{"formula": "Mn-Ni-Zn compound MnNi5Zn6", "sg": "Immm, #71", "xc": "PET-OMat-S (machine-learned potential)", "shear modulus (VRH average) [GPa]": 54.44, "Hill-averaged Young's modulus [GPa]": 143.7, "Poisson's ratio (Voigt–Reuss–Hill average)": 0.320, "polycrystalline longitudinal sound velocity [km s⁻¹]": 4.973, "aggregate shear-wave velocity V_S [km s⁻¹]": 2.558, "Debye characteristic temperature from elastic data [K]": 369.3}
{"formula": "ordered Mg0.25Cd0.75S", "sg": "P-43m, #215", "xc": "HSE", "shear modulus (VRH average) [GPa]": 19.24, "Hill-averaged Young's modulus [GPa]": 52.07, "ΔE_mix vs. F-43m CdS and F-43m MgS [meV atom⁻¹]": 0.729, "Poisson's ratio (Voigt–Reuss–Hill average)": 0.353, "polycrystalline longitudinal sound velocity [km s⁻¹]": 4.541, "aggregate shear-wave velocity V_S [km s⁻¹]": 2.164}
{"formula": "MgCdSn2F12", "sg": "I4/mmm", "xc": "PET-MAD-S 1.6+D3(BJ) (machine-learned potential)", "shear modulus (VRH average) [GPa]": 19.01, "Hill-averaged Young's modulus [GPa]": 50.86, "highest Γ-point phonon frequency of the simulation cell [cm^-1]": 706.8, "Poisson's ratio (Voigt–Reuss–Hill average)": 0.337}
{"formula": "Sc4Li3AgSe8", "sg": "I-4", "xc": "PET-OMat-S (machine-learned potential)", "shear modulus (VRH average) [GPa]": 25.29, "Hill-averaged Young's modulus [GPa]": 65.71, "highest Γ-point phonon frequency of the simulation cell [cm^-1]": 378.9, "ΔE_mix vs. P-421m ScAgSe2 and P-421m ScLiSe2 [meV atom⁻¹]": -0.421, "Poisson's ratio (Voigt–Reuss–Hill average)": 0.299, "polycrystalline longitudinal sound velocity [km s⁻¹]": 4.405}
{"formula": "GaAl3As3Bi", "sg": "R3m, #160", "xc": "PET-OMAD-S (machine-learned potential)", "shear modulus (VRH average) [GPa]": 30.10, "Hill-averaged Young's modulus [GPa]": 76.86, "second-order elastic constant C11 [GPa]": 104.0, "second-order elastic constant C12 [GPa]": 37.84, "second-order elastic constant C13 [GPa]": 31.69, "second-order elastic constant C33 [GPa]": 106.0}
{"formula": "Ge5Si", "sg": "P31m, #157", "xc": "PET-OMAD-S (machine-learned potential)", "shear modulus (VRH average) [GPa]": 43.58, "Hill-averaged Young's modulus [GPa]": 108.2, "second-order elastic constant C11 [GPa]": 132.1, "second-order elastic constant C12 [GPa]": 43.82, "second-order elastic constant C13 [GPa]": 32.30, "second-order elastic constant C33 [GPa]": 147.8}
{"formula": "Mg-Hf-Bi compound MgHfBi", "sg": "I4/mmm, #139", "xc": "MACE-MPA-0 (machine-learned potential)", "shear modulus (VRH average) [GPa]": 19.98, "Hill-averaged Young's modulus [GPa]": 53.84, "second-order elastic constant C11 [GPa]": 85.24, "second-order elastic constant C12 [GPa]": 50.37, "second-order elastic constant C13 [GPa]": 40.36, "second-order elastic constant C33 [GPa]": 96.89}
{"formula": "Y-Rh-Zn-Au compound Y6Rh4Zn3Au3", "sg": "Amm2, #38", "xc": "PET-OMAD-S (machine-learned potential)", "shear modulus (VRH average) [GPa]": 34.76, "Hill-averaged Young's modulus [GPa]": 93.15, "highest Γ-point phonon frequency of the simulation cell [cm^-1]": 208.9, "ΔE_mix vs. P-62m Y3Rh2Au3 and P-62m Y3Rh2Zn3 [meV atom⁻¹]": -12.97, "Poisson's ratio (Voigt–Reuss–Hill average)": 0.340, "polycrystalline longitudinal sound velocity [km s⁻¹]": 3.981}
{"formula": "K4LiCuAsSb", "sg": "Cm, #8", "xc": "GGA-PBEsol", "shear modulus (VRH average) [GPa]": 9.26, "Hill-averaged Young's modulus [GPa]": 23.90, "highest Γ-point phonon frequency of the simulation cell [cm^-1]": 456.4, "ΔE_mix vs. Amm2 K4Cu2AsSb and Amm2 K4Li2AsSb [meV atom⁻¹]": -6.306, "Poisson's ratio (Voigt–Reuss–Hill average)": 0.291, "polycrystalline longitudinal sound velocity [km s⁻¹]": 3.307}
{"formula": "hafnium tantalum tungsten carbide (HfTa2WC4)", "sg": "R3m, #160", "xc": "PET-OMat-S (machine-learned potential)", "shear modulus (VRH average) [GPa]": 183.6, "Hill-averaged Young's modulus [GPa]": 458.7, "second-order elastic constant C11 [GPa]": 532.3, "second-order elastic constant C12 [GPa]": 174.2, "second-order elastic constant C13 [GPa]": 206.6, "second-order elastic constant C33 [GPa]": 508.1}
{"formula": "CaMg2Zn9", "sg": "C2/m", "xc": "PET-MAD-S 1.6 (machine-learned potential)", "shear modulus (VRH average) [GPa]": 34.11, "Hill-averaged Young's modulus [GPa]": 86.96, "Poisson's ratio (Voigt–Reuss–Hill average)": 0.275, "polycrystalline longitudinal sound velocity [km s⁻¹]": 4.393, "aggregate shear-wave velocity V_S [km s⁻¹]": 2.449, "Debye characteristic temperature from elastic data [K]": 319.1}
{"formula": "ordered Mo0.75W0.25Pt2", "sg": "C2/m, #12", "xc": "EAM (force field)", "shear modulus (VRH average) [GPa]": 29.71, "Hill-averaged Young's modulus [GPa]": 85.04, "highest Γ-point phonon frequency of the simulation cell [cm^-1]": 200.5, "ΔE_mix vs. Immm WPt2 and Immm MoPt2 [meV atom⁻¹]": -0.544, "Poisson's ratio (Voigt–Reuss–Hill average)": 0.431, "polycrystalline longitudinal sound velocity [km s⁻¹]": 3.693}
{"formula": "Ta4MoWCo10", "sg": "Fmmm", "xc": "PET-OMat-S (machine-learned potential)", "shear modulus (VRH average) [GPa]": 92.04, "Hill-averaged Young's modulus [GPa]": 243.0, "highest Γ-point phonon frequency of the simulation cell [cm^-1]": 254.2, "ΔE_mix vs. Pmmm Ta2WCo5 and Pmmm Ta2MoCo5 [meV atom⁻¹]": -1.246, "Poisson's ratio (Voigt–Reuss–Hill average)": 0.320, "polycrystalline longitudinal sound velocity [km s⁻¹]": 5.204}
{"formula": "BaSrIrBiO6", "sg": "P1, #1", "xc": "MACE-MPA-0 (machine-learned potential)", "shear modulus (VRH average) [GPa]": 34.54, "Hill-averaged Young's modulus [GPa]": 94.33, "highest Γ-point phonon frequency of the simulation cell [cm^-1]": 582.9, "Poisson's ratio (Voigt–Reuss–Hill average)": 0.365, "polycrystalline longitudinal sound velocity [km s⁻¹]": 4.552, "aggregate shear-wave velocity V_S [km s⁻¹]": 2.096}
{"formula": "ordered Hf0.5Ti0.5S2", "sg": "Imma, #74", "xc": "MACE-MPA-0 (machine-learned potential)", "shear modulus (VRH average) [GPa]": 28.61, "Hill-averaged Young's modulus [GPa]": 71.96, "highest Γ-point phonon frequency of the simulation cell [cm^-1]": 333.7, "Poisson's ratio (Voigt–Reuss–Hill average)": 0.258, "polycrystalline longitudinal sound velocity [km s⁻¹]": 4.403, "aggregate shear-wave velocity V_S [km s⁻¹]": 2.516}
{"formula": "Ga3Al3B2P8", "sg": "R3m", "xc": "PET-OMat-S (machine-learned potential)", "shear modulus (VRH average) [GPa]": 53.25, "Hill-averaged Young's modulus [GPa]": 133.3, "second-order elastic constant C11 [GPa]": 158.5, "second-order elastic constant C12 [GPa]": 52.54, "second-order elastic constant C13 [GPa]": 45.27, "second-order elastic constant C33 [GPa]": 204.7}
{"formula": "rubidium potassium rhodium chloride (Rb2KRhCl6)", "sg": "P-3m1, #164", "xc": "rev-vdW-DF2", "shear modulus (VRH average) [GPa]": 7.03, "Hill-averaged Young's modulus [GPa]": 17.29, "second-order elastic constant C11 [GPa]": 25.65, "second-order elastic constant C12 [GPa]": 7.18, "second-order elastic constant C13 [GPa]": 2.46}
{"formula": "MnCoAl", "sg": "P4/nmm", "xc": "MACE-MPA-0 (machine-learned potential)", "shear modulus (VRH average) [GPa]": 97.40, "Hill-averaged Young's modulus [GPa]": 244.5, "second-order elastic constant C11 [GPa]": 254.4, "second-order elastic constant C12 [GPa]": 100.9, "second-order elastic constant C13 [GPa]": 140.2, "second-order elastic constant C33 [GPa]": 227.8}
{"formula": "LiNbRhIn", "sg": "F-43m", "xc": "SevenNet-l3i5 (machine-learned potential)", "shear modulus (VRH average) [GPa]": 7.47, "Hill-averaged Young's modulus [GPa]": 22.07, "second-order elastic constant C11 [GPa]": 185.7, "second-order elastic constant C12 [GPa]": 151.4, "second-order elastic constant C44 [GPa]": 3.96, "Poisson's ratio (Voigt–Reuss–Hill average)": 0.477}
{"formula": "HfV", "sg": "Pm-3m", "xc": "PET-OMat-S (machine-learned potential)", "shear modulus (VRH average) [GPa]": 28.27, "Hill-averaged Young's modulus [GPa]": 77.68, "enthalpy of mixing ΔH_mix with respect to pure Im-3m vanadium and Im-3m hafnium [meV atom⁻¹]": 89.45, "Poisson's ratio (Voigt–Reuss–Hill average)": 0.374, "polycrystalline longitudinal sound velocity [km s⁻¹]": 3.680, "aggregate shear-wave velocity V_S [km s⁻¹]": 1.651}
{"formula": "CdZn2S2Te", "sg": "P3m1", "xc": "SevenNet-l3i5 (machine-learned potential)", "shear modulus (VRH average) [GPa]": 17.31, "Hill-averaged Young's modulus [GPa]": 46.73, "second-order elastic constant C11 [GPa]": 77.81, "second-order elastic constant C12 [GPa]": 40.26, "second-order elastic constant C13 [GPa]": 35.91, "second-order elastic constant C33 [GPa]": 87.93}
{"formula": "tantalum niobium vanadium nitride (TaNbVN3)", "sg": "P3m1, #156", "xc": "PET-OMAD-S (machine-learned potential)", "shear modulus (VRH average) [GPa]": 208.7, "Hill-averaged Young's modulus [GPa]": 511.4, "second-order elastic constant C11 [GPa]": 562.0, "second-order elastic constant C12 [GPa]": 168.0, "second-order elastic constant C13 [GPa]": 153.4, "second-order elastic constant C33 [GPa]": 733.8}
{"formula": "Ta-Nb-Mo compound TaNb2Mo5", "sg": "I4/mmm, #139", "xc": "PET-MAD-S 1.6 (machine-learned potential)", "shear modulus (VRH average) [GPa]": 74.47, "Hill-averaged Young's modulus [GPa]": 194.1, "second-order elastic constant C11 [GPa]": 258.4, "second-order elastic constant C12 [GPa]": 137.2, "second-order elastic constant C13 [GPa]": 98.14, "second-order elastic constant C33 [GPa]": 297.6}
{"formula": "Ta-Ti-W-Mo compound TaTi2WMo2", "sg": "P4/mmm, #123", "xc": "MACE-MPA-0 (machine-learned potential)", "shear modulus (VRH average) [GPa]": 33.84, "Hill-averaged Young's modulus [GPa]": 95.09, "second-order elastic constant C11 [GPa]": 256.6, "second-order elastic constant C12 [GPa]": 123.8, "second-order elastic constant C13 [GPa]": 122.8, "second-order elastic constant C33 [GPa]": 251.2}